When the gas-phase reaction CoCp(cod) + H2 → CoH(cod) + CpH (cod: 1,5-cyclooctadiene) is calculated with transition-state theory on r2SCAN-D4//PBE0-D3(BJ) (remark: not checked against measurements; the saddle lies below the separated products; a ground state's spin is unsure; the products need a change of spin; oxidative addition wasn't searched), the lg(k′/s⁻¹) at 200 °C and 100 Pa coreactant partial pressure, pseudo-first-order is -19.4, the lg(k′/s⁻¹) at 300 °C and 100 Pa coreactant partial pressure, pseudo-first-order is -15.2 and the lg(k′/s⁻¹) at 400 °C and 100 Pa coreactant partial pressure, pseudo-first-order is -12.3.

When N on O's site in amorphous Ga-Zn oxide (Ga:Zn = 1:5) (at an O site originally bonded to Ga at 1.81 Å, Zn at 1.86 Å, Zn at 1.92 Å) is calculated with HISS (remark: a learned potential made the glass; not checked against measurements, and a related check on crystals missed; a single hole may be bound too weakly; one site in one model; includes a lasting rearrangement of the glass), the (+/0) level's depth below the conduction band minimum is 1.06 eV and the (+/0) level relative to the valence band maximum is 2.35 eV.